Q: What does PBEsol+DMFT give for Hf2Co6B in Fm-3m (+0.75% biaxial strain in the (001) plane)?
A: The theoretical band gap is 0.00 eV.